First-principles data

compound	case	theory	remark	initial-state chemical shift of the Ga 1s binding energy from its mean in the defect-free film [eV]	initial-state Ga 1s core-level binding energy shift relative to the same atom in the defect-free structure [eV]
a-In-Ga-O (cation ratio In:Ga = 1:2)	Ga atom (bonded to 4 O; 3.72 Å from the defect) at an O vacancy (charge +2; the missing O was bonded to 1 In and 2 Ga; nearest metals Ga at 2.0 Å, Ga at 2.3 Å, In at 2.5 Å, Ga at 2.9 Å and Ga at 3.1 Å)	r2SCAN	not checked against measurements; a learned potential made the glass; without the cell's charged background, about 0.2 eV higher per unit of positive charge; with the core hole its sign may differ	0.15	0.19